Simulation summary

crystal  space group  system  functional  remark  result
Ba2Zn4Ga3Si  No. 115  neutral Zn monovacancy (site 3 of 3), relative to the pure elements, supercell of 30 atoms  BEEF-vdW  doubtful: it includes the strain energy of another functional's geometry  formation energy 0.80 eV
Ga2NAs  No. 26  neutral Ga monovacancy (site 2 of 2), 32-atom simulation cell  r2SCAN meta-GGA  -  electronic density of states near the Fermi level (within about 0.4 eV) 0.211 states/eV per atom
Y2SiSe  I41/amd  (101) surface, 10.3 Å film  DFT (PBEsol)  -  vacuum work function 3.51 eV
InSbS4  P2/m  sheet, 3 layers  r2SCAN-L  -  electron affinity (EA) 5.90 eV